According to GFN1-xTB (tight binding), ordered Sn₀.₂₅Si₀.₇₅C (space group Pmm2, No. 25) has a polycrystalline transverse sound velocity of 5.143 km s⁻¹ and a Debye characteristic temperature from elastic data of 748.6 K.
According to LDA, LaYGeI₂ (space group R3m, No. 160) has a volume of 32.9 A^3/atom.
According to PBE+D3(BJ), HfNI (space group R-3m, No. 166) has a volume of 20.3 A^3/atom.
At the GGA-PBEsol level, GaAl5N6 (space group P3m1) shows a volume of 10.6 A^3/atom.
At the GGA-PBEsol level, NbAs (niobium arsenide) (space group I4₁md, No. 109) shows a GH of 94.79 GPa, an aggregate Young's modulus Y (VRH) of 241.5 GPa, a C11 of 293.6 GPa, a C12 of 155.0 GPa, a C13 of 120.8 GPa and a C33 of 238.6 GPa.
According to TPSS, Ge₃Hf₃N₈ (space group P-6, No. 174) (-3% biaxial strain in the (0001) plane, other dimensions held) has a directionally averaged hole effective mass (harmonic mean) of 1.368 m_e.
According to PET-OMat-S (machine-learned potential), ordered Si₀.₅Sn₀.₅ (space group I-4m2, No. 119) has a volume of 22.0 A^3/atom.
According to LAK, ordered Mg₀.₇₅Zn₀.₂₅O (space group R-3m, No. 166) has a calculated bandgap energy of 4.09 eV.
According to PBE+D2, stishovite (SiO2) (space group P42/mnm) (+3% uniaxial strain along [100], other dimensions held) has a mean electronic dielectric constant ε∞ of 3.483. When unstrained SiO2 (phase not stated) is measured, the electronic permittivity is 2.3 (square of refractive index).
At the r²SCAN level, ordered Si₀.₅Ge₀.₅O₂ (space group P-42₁m, No. 113) shows a formation energy of -2.37 eV atom⁻¹.
At the GGA-PBEsol level, GeSb₂S₂Te₂ (space group Cm, No. 8) shows a volume of 28.0 A^3/atom.
According to GGA-PBE, B2 RuAl (+2.4% biaxial strain in the (001) plane) (remark: without LO-TO splitting) has a highest Γ-point phonon frequency of 294 cm⁻¹.
According to GGA-PBEsol, NaLi₂Te₃ (sodium lithium telluride) (space group P-62m, No. 189) has a DOS within ~0.4 eV of EF of 0.338 states/eV per atom.
According to rev-vdW-DF2, Ag₂TiWS₆ (silver titanium tungsten sulfide) (space group R3, No. 146) has a me* of 0.60 m_e.
At the r²SCAN level, Re₂CuGa intermetallic (space group P4/mmm, No. 123) shows a mass density of 15.53 g/cm³, an average distance from each atom to its closest neighbor of 2.583 Å, a unit-cell edge length a of 2.966 Å, a lattice parameter c of 6.145 Å and an average of the 14 shortest interatomic distances from the Cu site of 2.753 Å.
According to HSE, SnGeSSe (space group Pmc2₁, No. 26) has a calculated smallest direct gap of 1.596 eV.